{"formula": "bare β-Ga2O3(010)", "case": "ligand transfer O* + SOCl2 → O-SOCl* + Cl*, which hands Cl to a top Ga atom (originally bonded to 3 O), 1.37 nm² cell", "xc": "r2SCAN+rVV10", "remark": "the surface is metastable, as it has a lower form", "new Cl–Ga bond length in the product [Å]": 2.35, "new S–O bond length in the product [Å]": 1.54}